First-principles data

PBEsol gives Al2SiTe (I-42d) a formation energy from the elements of -0.09 eV atom⁻¹.

WC predicts that ScZrSnC (P-6m2) has a near-Fermi-level density of states (DOS, window half-width ≈ 0.4 eV) of 0.358 states/eV per atom.

PBEsol predicts that the (010) surface of Ta2Rh3 (Fdd2) (6.6 Å film) has a theoretical Eg of 0.00 eV.

rVV10 gives TaSn2 (101) (I4/mcm) (4.3 Å thick film) (remark: doubtful: the cells may differ in a second way, such as a distortion that only some of them made, so their differences needn't come from the stated change) an E_vac − EF of 4.46 eV.

PBEsol predicts that a silicon dopant on a phosphorus site (SiP) in RbAlPH (P63mc) (1 in every 18 substituted) has a substitution energy E_sub of 2.44 eV.

HISS predicts that the (010) surface of InAl4P2As3 (Cm) (4.0 Å film) has a theoretical Eg of 2.98 eV.

WC gives NaCl-type indium monoarsenide (110) (12.0 Å thick film) (remark: doubtful: it includes the strain energy of another functional's geometry) a surface energy σ of 0.63 J m⁻². In the lab, InAs (F-43m) shows a surface energy of 0.43 J/m² (single crystal, (110) face, indentation).

r²SCAN gives a neutral Na-on-Li antisite in K2NaLiTe2 (P-4m2) (48-atom cell) a mean outward displacement of first-shell atoms from the defect site of 0.114 Å and a largest host-atom relaxation distance of 0.114 Å.

rVV10 predicts that NbGeTe4 (Cmc21) has a mean atomic volume of 29.3 Å³ per atom.

r2SCAN+D3(BJ)-ATM+SOC predicts that a tellurium dopant on a phosphorus site (TeP) in ZnGePAs (Cc) (1 in every 8 substituted) (remark: doubtful: it includes the strain energy of another functional's geometry) has a substitution energy E_sub of 1.28 eV.

PBEsol predicts that the (001) surface of TiRuO4 (P21/c) (4.9 Å film) has a theoretical Eg of 0.00 eV.

HSE06 predicts that a neutral platinum vacancy (VPt) (site 3 of 5) in NbMoPt14 (P4/mmm) (32-site supercell, all Δμ = 0 relative to the elemental phases) (remark: doubtful: it includes the strain energy of another functional's geometry) has an energy of formation of 2.38 eV.

r²SCAN predicts that a neutral lanthanum vacancy (VLa) in BaMgLa2O5 (Immm) (supercell of 45 atoms) has a theoretical widest band gap in the vicinity of the Fermi level of 2.582 eV and a theoretical occupied-unoccupied gap of 0.015 eV.

HSE06 predicts that Nb4CuGaC2 (11-20) (P-6m2) (4.7 Å thick film) has an E_vac − EF of 3.77 eV.

TM gives Pd3CuGa2 (P4/mmm) (remark: doubtful) a near-Fermi-level density of states (DOS, window half-width ≈ 0.2 eV) of 0.404 states/eV per atom.

AM05 gives Sc4C3 (I-43d) (remark: doubtful: it includes the strain energy of another functional's geometry) a formation energy from the elements of -0.56 eV atom⁻¹.

r²SCAN gives Ca2Au3Zn6 (10-10) (P-62m) (13.2 Å thick film) a mean nearest-neighbour distance of 2.642 Å, a film thickness (nucleus to nucleus) of 11.79 Å and a shortest interatomic distance d_min of 2.502 Å.

PBEsol gives AuSn4 (I41/a) a theoretical Eg of 0.00 eV.

r²SCAN gives a scandium dopant on a tantalum site (Sc(Ta)) (next to 3 Au, 1 Ta and 12 V) in Ta3V8Au (P3m1) (11.1% Sc-doped) a near-Fermi-level density of states (DOS, window half-width ≈ 0.4 eV) of 0.941 states/eV per atom.

r²SCAN gives a neutral strontium vacancy (VSr) (site 2 of 3) in Sr3CaFe4O12 (P4/mmm) (supercell of 40 atoms) a mean outward displacement of first-shell atoms from the defect site of 0.053 Å and a largest host-atom relaxation distance of 0.056 Å.

r²SCAN predicts that Co3Pt4Ni (I4/mmm) has a magnetic moment per atom of 1.08 Bohr magnetons per atom.

HSE06 predicts that CaNiAsN (100) (P4/nmm) (3.7 Å thick film) has an IP of 3.36 eV.

EV93 gives W2P3 (C2/m) a near-Fermi-level density of states (DOS, window half-width ≈ 0.2 eV) of 0.326 states/eV per atom.

PBEsol gives a film, in (001) orientation, of Ca4PtAu (film thickness ~11 Å, plane indexed on the ordered lattice, Sr replacing the outermost Ca atoms) a mean nearest-neighbour distance of 2.880 Å, a thickness t measured between outermost atomic centres of 9.975 Å and a nearest-neighbour distance from a substitution site to the rest of the slab of 2.934 Å.

BEEF-vdW gives ordered Zn0.5Cd0.5As4 (P-1) a near-Fermi-level density of states (DOS, window half-width ≈ 0.4 eV) of 0.113 states/eV per atom.

r²SCAN predicts that IrRhGe4 (110) (I41/amd) (4.2 Å thick film) has a surface energy σ of 1.01 J m⁻².

PET-OMat-S (machine-learned potential) predicts that Sc4TiAs5 (I4/m) has a bulk modulus K of 90 GPa.

HSE06 gives an antimony dopant on a tellurium site (SbTe) (site 7 of 8) in Hg10SSeTe8 (P1) (1 in every 16 substituted) a theoretical occupied-unoccupied gap of 0.000 eV.

LDA predicts that Fe3Ni (0001) (R-3m) (5.7 Å thick film) has a near-Fermi-level density of states (DOS, window half-width ≈ 0.2 eV) of 1.155 states/eV per atom, a spin polarization near the Fermi level of -61.05 % and a maximum spin magnetic moment on a single atom of 3.029 μB.

HSE06 gives Ca2BeN2 (100) (I4/mmm) (7.0 Å thick film) a theoretical Eg of 0.00 eV.

r²SCAN gives V2NAs (P63/mmc) a formation energy from the elements of -0.84 eV atom⁻¹.

HISS predicts that Mg5Rh4In (110) (P4/mmm) (8.8 Å thick film) (remark: doubtful: it includes the strain energy of another functional's geometry) has a surface energy σ of 1.45 J m⁻².